Computed values

crystal; case; theory; remark; atomic charge of In from Bader analysis [e]; total net charge on the ligands (Bader) [e]; outward displacement of the In atom [Å]; shortest bond length between the In atom and the surface [Å]; Nb(In–surface), remaining
bare bixbyite In2O3(111); "top In atom (originally bonded to 5 O) carrying 2 Me2amd (the surface has 2 H on its O atoms; Me2amd = N,N'-dimethylacetamidinate), 1.78 nm² cell"; r²SCAN+rVV10; a state may be metastable; 1.92; -1.18; 0.91; 2.14; 3